DFT results

At the r²SCAN level, the (1 1 0) facet of 3C-carborundum (7.7 Å slab, dangling bonds saturated with H) shows an electron affinity χ of 2.84 eV. At the vdW-DF-C09 level, a sheet of Mo2SeTe3 in Pmn21 (1 layer) (remark: doubtful) shows an electron affinity χ of 3.67 eV. At the PBEsol+D3(BJ) level, a two-dimensional (2D) nanosheet of magnesium cadmium chloride MgCdCl4 in No. 12 (1 layer thick) shows an electron affinity χ of 3.82 eV. According to PBEsol, the (0 1 0) facet of zinc(II) chloride in No. 33 (15.6 Å thick film) has an electron affinity χ of 4.01 eV. According to HSE06@PBE, the (0 1 0) facet of indium aluminum phosphide In2AlP3 in No. 9 (18.2 Å thick film) has an electron affinity χ of 3.97 eV. According to PBEsol, the (0001) surface of Sc2O3 in R-3c (9.4 Å film) has an electron affinity χ of 3.93 eV. According to PBE, a (0001)-oriented film of trisilicon tetranitride (~7 Å thick, outermost N replaced by P) has an electron affinity χ of 4.32 eV. According to AM05, the (11-20) facet of CuGaSTe in No. 160 (7.9 Å thick film) has an electron affinity χ of 3.88 eV. According to PBE, the (1 0 0) facet of La4N3H3 in No. 10 (6.0 Å thick film) has an electron affinity χ of 2.01 eV. At the PBE+D3 level, a two-dimensional (2D) nanosheet of Ga2TeSe in No. 160 (1 layer thick) (remark: doubtful) shows an electron affinity χ of 3.58 eV. At the MS2 level, a (10-10)-oriented film of indium monoarsenide (around 8 Å in thickness) shows an electron affinity χ of 4.14 eV. At the r²SCAN level, a sheet of Ga4Te3S (remark: doubtful) shows an electron affinity χ of 4.19 eV. According to PBEsol, the (110) surface of MgZnO2 in P4/mmm (8.5 Å film) has an electron affinity χ of 3.29 eV. According to WC, the (0001) facet of gold copper oxide AuCu3O2 in No. 166 (5.8 Å thick film) has an electron affinity χ of 5.30 eV. At the r2SCAN+D3(BJ) level, a two-dimensional (2D) nanosheet of indium(II) sulfide in No. 187 (3 monolayers) shows an electron affinity χ of 4.61 eV. At the PBE level, the (1 0 0) facet of orthorhombic zinc germanium dinitride in No. 33 (8.2 Å thick film) shows an electron affinity χ of 4.01 eV.